Calculated properties

compound; system; theory; remark; calculated average energy of the second-lowest majority-spin Mo d gap state above the VB edge [eV]; calculated bottom of the second-lowest majority-spin Mo d level in the gap (above the valence band edge) [eV]; calculated top of the second-lowest majority-spin Mo d level in the gap (above the valence band edge) [eV]; occupation of the second-lowest majority-spin Mo d level in the band gap [%]; share on Mo of the second-lowest majority-spin Mo d level in the gap [%]
rutile GeO2 (P42/mnm) with Mo/(Mo+Ge) = 4.17% (1.5×10²¹ cm⁻³); periodic array of neutral dopants, at the undoped r2SCAN lattice, no spin-orbit coupling; TASK on r2SCAN geometries; not checked against measurements; 2.26; 2.24; 2.29; 100; 70